Calculated properties

According to HSE06, the W_{Hf} defect in ferroelectric orthorhombic HfO₂ (charge -2, spin 1, about C1 symmetry, nucleus: O with 3 Hf at 2.12 to 2.24 Å and 1 W at 2.20 Å, 2.2 Å from the atom with the most spin) (remark: this charge is never the stable one; the electron may be partly the host's own) has a smallest-magnitude principal value of the ¹⁷O hyperfine tensor of -0.75 MHz, an intermediate-magnitude principal value of the ¹⁷O hyperfine tensor of -5.60 MHz, a largest-magnitude principal value of the ¹⁷O hyperfine tensor of -9.22 MHz and an A_iso^core(¹⁷O) of 1.87 MHz.

At the HSE06 level, a nearest-neighbor Ge_{Ga}–Mg_{Ga} pair in β-Ga₂O₃ (charge +1, spin 1/2, on the Ga site with 4 O at a mean 1.84 Å and the Ga site with 6 O at a mean 2.00 Å, about C1 symmetry, nucleus: O with 3 Ga at 1.91 to 2.04 Å, 2.34 Å from the atom with the most spin) shows a smallest-magnitude principal value of the ¹⁷O hyperfine tensor of -8.65 MHz, an intermediate-magnitude principal value of the ¹⁷O hyperfine tensor of -8.82 MHz, a largest-magnitude principal value of the ¹⁷O hyperfine tensor of -196 MHz and an A_iso^core(¹⁷O) of 53.8 MHz.

At the HSE06 level, La on Al's site next to La on Al's site in alpha-Al2O3 (R-3c) (charge +1, spin 1/2, about C1 symmetry, nucleus: O with 4 Al at 1.84 to 1.99 Å, 2.57 Å from the atom with the most spin) shows a smallest-magnitude principal value of the ¹⁷O hyperfine tensor of 1.24 MHz, an intermediate-magnitude principal value of the ¹⁷O hyperfine tensor of 1.28 MHz, a largest-magnitude principal value of the ¹⁷O hyperfine tensor of -12.3 MHz and an A_iso^core(¹⁷O) of 3.53 MHz.

At the HSE06 level, the Tc_{Sn} defect in rutile SnO₂ (P4₂/mnm, No. 136) (charge +2, spin 1/2, about D2h symmetry, nucleus: O with 1 Tc at 1.89 Å and 2 Sn at 2.21 Å, 1.89 Å from the atom with the most spin, mean of 2 alike) shows a smallest-magnitude principal value of the ¹⁷O hyperfine tensor of 0.16 MHz, an intermediate-magnitude principal value of the ¹⁷O hyperfine tensor of -1.07 MHz, a largest-magnitude principal value of the ¹⁷O hyperfine tensor of 7.15 MHz and an A_iso^core(¹⁷O) of -3.90 MHz.

According to HSE06, the Rh_{Zr} defect in baddeleyite (ZrO₂) (charge +1, spin 1, about C1 symmetry, nucleus: O with 1 Rh at 2.08 Å and 3 Zr at 2.18 to 2.32 Å, 2.08 Å from the atom with the most spin) has a smallest-magnitude principal value of the ¹⁷O hyperfine tensor of -0.43 MHz, an intermediate-magnitude principal value of the ¹⁷O hyperfine tensor of 0.85 MHz, a largest-magnitude principal value of the ¹⁷O hyperfine tensor of -7.46 MHz and an A_iso^core(¹⁷O) of 0.94 MHz.

According to HSE06, a nearest-neighbor Hf_{Y}–N_{O} pair in bixbyite Y₂O₃ (charge +1, spin 1/2, on the Y site with 6 O at a mean 2.28 Å, about C1 symmetry, nucleus: O with 1 Hf at 2.11 Å and 3 Y at 2.36 to 2.38 Å, 2.77 Å from the atom with the most spin) has a smallest-magnitude principal value of the ¹⁷O hyperfine tensor of -9.63 MHz, an intermediate-magnitude principal value of the ¹⁷O hyperfine tensor of -9.76 MHz, a largest-magnitude principal value of the ¹⁷O hyperfine tensor of -34.7 MHz and an A_iso^core(¹⁷O) of 6.84 MHz.

According to HSE06, a nearest-neighbor Al_{La}–Ge_{La} pair in hexagonal La₂O₃ (P3̄m1, No. 164) (charge 0, spin 1/2, about C1 symmetry, nucleus: O with 5 La at 2.43 to 2.80 Å, 3.11 Å from the atom with the most spin, mean of 2 alike) (remark: this charge is never the stable one) has a smallest-magnitude principal value of the ¹⁷O hyperfine tensor of -7.39 MHz, an intermediate-magnitude principal value of the ¹⁷O hyperfine tensor of -7.43 MHz, a largest-magnitude principal value of the ¹⁷O hyperfine tensor of -21.8 MHz and an A_iso^core(¹⁷O) of 3.97 MHz.

At the HSE06 level, a nearest-neighbor La_{Hf}–Hᵢ pair in hafnon (HfSiO₄) (charge +2, spin 1, about C1 symmetry, nucleus: O with 1 Si at 1.66 Å and 2 Hf at 2.19 to 2.29 Å, 2.25 Å from the atom with the most spin) (remark: the defect's images may have set the spin's place) shows a smallest-magnitude principal value of the ¹⁷O hyperfine tensor of 1.37 MHz, an intermediate-magnitude principal value of the ¹⁷O hyperfine tensor of 2.08 MHz, a largest-magnitude principal value of the ¹⁷O hyperfine tensor of -84.4 MHz and an A_iso^core(¹⁷O) of 24.2 MHz.

At the HSE06 level, a nearest-neighbor F_{O}–Y_{Zr} pair in ordered Hf₀.₅Zr₀.₅O₂ (Pc, No. 7) (polar orthorhombic phase, Hf and Zr in alternate (001) planes, charge +1, spin 1/2, on the O site with 1 Hf and 2 Zr at a mean 2.11 Å, about C1 symmetry, nucleus: O with 2 Hf at 2.05 to 2.29 Å and 1 Zr at 2.17 Å, 2.39 Å from the atom with the most spin) (remark: a lower, rearranged state exists) shows a smallest-magnitude principal value of the ¹⁷O hyperfine tensor of 6.95 MHz, an intermediate-magnitude principal value of the ¹⁷O hyperfine tensor of 7.73 MHz, a largest-magnitude principal value of the ¹⁷O hyperfine tensor of -119 MHz and an A_iso^core(¹⁷O) of 36.2 MHz.

According to HSE06, a nearest-neighbor Al_{Ti}–Hᵢ pair in rutile (TiO₂) (charge -1, spin 1/2, about C1 symmetry, nucleus: O with 3 Ti at 1.87 to 2.03 Å, 2.03 Å from the atom with the most spin, the higher in isotropic coupling's size of 2 such) has a smallest-magnitude principal value of the ¹⁷O hyperfine tensor of 0.61 MHz, an intermediate-magnitude principal value of the ¹⁷O hyperfine tensor of 7.66 MHz, a largest-magnitude principal value of the ¹⁷O hyperfine tensor of 9.23 MHz and an A_iso^core(¹⁷O) of -1.10 MHz.

At the HSE06 level, a nearest-neighbor Hf_{Ge}–N_{O} pair in alpha-quartz GeO₂ (charge +1, spin 1, about C1 symmetry, nucleus: O with 1 Ge at 1.73 Å and 1 Hf at 1.92 Å, 2.82 Å from the atom with the most spin) shows a smallest-magnitude principal value of the ¹⁷O hyperfine tensor of -2.47 MHz, an intermediate-magnitude principal value of the ¹⁷O hyperfine tensor of -2.64 MHz, a largest-magnitude principal value of the ¹⁷O hyperfine tensor of -8.83 MHz and an A_iso^core(¹⁷O) of 1.66 MHz.

At the HSE06 level, a nearest-neighbor Sc_{Mg}–Va_{Mg} pair in MgO (charge 0, spin 1/2, about Cs symmetry, nucleus: O with 6 Mg at 2.08 to 2.14 Å, 2.94 Å from the atom with the most spin, mean of 2 alike) (remark: HSE06, which gave the structure, may spread the hole too far) shows a smallest-magnitude principal value of the ¹⁷O hyperfine tensor of 2.80 MHz, an intermediate-magnitude principal value of the ¹⁷O hyperfine tensor of 2.83 MHz, a largest-magnitude principal value of the ¹⁷O hyperfine tensor of -12.0 MHz and an A_iso^core(¹⁷O) of 3.95 MHz.